1. C<sub>5</sub>Ti<sub>2</sub>WZr<sub>2</sub> [R3m], substitutional Hf impurity at the Zr site (site 1 of 2), on 1 of 8 sublattice sites: DFT-PBEsol ΔE<sub>sub</sub> -0.22 eV
2. 2H-ScCuO2 [P63/mmc], Gd substituting for Sc, 1 in 8: DFT-PBEsol ΔE<sub>sub</sub> 0.76 eV
3. BeCdGe<sub>2</sub>P<sub>4</sub> [I-4], substitutional Ag impurity at the Cd site, on 1 of 5 sublattice sites: DFT-HSE06 (remark: doubtful: it includes the strain energy of another functional's geometry) ΔE<sub>sub</sub> 1.47 eV
4. IrLaNSi [P4/nmm], substitutional O impurity at the N site, on 1 of 8 sublattice sites: DFT-PBEsol ΔE<sub>sub</sub> -2.54 eV
5. Bi<sub>2</sub>Pt<sub>3</sub>Se<sub>2</sub> [I2<sub>1</sub>3], substitutional Pb impurity at the Pt site, on 1 of 12 sublattice sites: DFT-HSE06 (remark: doubtful: it includes the strain energy of another functional's geometry) ΔE<sub>sub</sub> 1.94 eV
6. Al<sub>4</sub>Co<sub>2</sub>CuNi [P4mm], substitutional Fe impurity at the Ni site, on 1 of 4 sublattice sites: PET-OMat-S (machine-learned potential) ΔE<sub>sub</sub> 0.57 eV
7. α-MoB2 [P6/mmm], Zn substituting for Mo, 1 in 8: DFT-HSE06 ΔE<sub>sub</sub> 1.40 eV
8. AsHgPd<sub>5</sub> [P4/mmm], substitutional Ni impurity at the Pd site (12-fold site), on 1 of 20 sublattice sites: r2SCAN+rVV10 ΔE<sub>sub</sub> 1.01 eV
9. V [Im-3m], Ni substituting for V, 1 in 32: DFT-HSE06 ΔE<sub>sub</sub> -0.56 eV
10. CoNiSi<sub>4</sub> [Pmmn], substitutional Al impurity at the Co site, on 1 of 4 sublattice sites: DFT-r2SCAN ΔE<sub>sub</sub> 3.96 eV
11. WMo3S7Te [Pm], Bi substituting for Mo (site 2 of 3), 1 in 12: r2SCAN+D3(BJ)-ATM (remark: doubtful: it includes the strain energy of another functional's geometry) ΔE<sub>sub</sub> 5.84 eV
12. AsGa<sub>2</sub>In<sub>5</sub>Sb<sub>6</sub> [Cm], substitutional Pb impurity at the Ga site (next to 1 As and 3 Sb), on 1 of 6 sublattice sites: DFT (LDA) (remark: doubtful: it includes the strain energy of another functional's geometry) ΔE<sub>sub</sub> 0.70 eV
13. Ga<sub>5</sub>IrZr<sub>3</sub> [P31m], substitutional Sn impurity at the Ga site (12-fold site), on 1 of 15 sublattice sites: PET-OMAD-S (machine-learned potential) ΔE<sub>sub</sub> 0.74 eV
14. CsHgLiTe<sub>2</sub> [I-4m2], substitutional Au impurity at the Hg site, on 1 of 5 sublattice sites: BLYP (remark: doubtful: it includes the strain energy of another functional's geometry) ΔE<sub>sub</sub> 1.35 eV
15. Al<sub>2</sub>BiLaO<sub>6</sub> [R32], substitutional Sn impurity at the Bi site, on 1 of 4 sublattice sites: DFT-PBEsol ΔE<sub>sub</sub> 0.79 eV
16. RuTa<sub>3</sub> [Pm-3n], substitutional Mn impurity at the Ru site, on 1 of 8 sublattice sites: AM05 (remark: doubtful: it includes the strain energy of another functional's geometry) ΔE<sub>sub</sub> 0.86 eV
17. YbCo2 [Fd-3m], Ni substituting for Co, 1 in 16: MACE-MPA-0 (machine-learned potential) ΔE<sub>sub</sub> -0.58 eV
18. In7AlP2Sb6 [Pm], Se substituting for P (next to 4 In), 1 in 4: DFT-r2SCAN ΔE<sub>sub</sub> -0.25 eV
19. AuZr [P4/nmm], substitutional Pd impurity at the Au site, on 1 of 16 sublattice sites: DFT-r2SCAN ΔE<sub>sub</sub> -0.11 eV
20. Zn2GeSiP4 [I-4], Sn substituting for Si, 1 in 4: OFR2 (remark: doubtful: it includes the strain energy of another functional's geometry) ΔE<sub>sub</sub> 0.68 eV
21. infinite-layer SrCuO2 [P4/mmm], Ga substituting for Cu, 1 in 8: DFT-PBEsol ΔE<sub>sub</sub> -1.85 eV
22. Ir<sub>3</sub>Ni<sub>4</sub> [I4/mmm], substitutional Pt impurity at the Ir site (next to 8 Ir and 4 Ni), on 1 of 15 sublattice sites: PET-OMat-S (machine-learned potential) ΔE<sub>sub</sub> 0.11 eV
23. AlGa<sub>5</sub>P<sub>6</sub> [Pmm2], substitutional Si impurity at the P site (site 1 of 4), on 1 of 12 sublattice sites: SOGGA11 ΔE<sub>sub</sub> 2.06 eV
24. CuAl2-type Ta2Ni [I4/mcm], Ge substituting for Ni, 1 in 8: DFT-r2SCAN ΔE<sub>sub</sub> -0.54 eV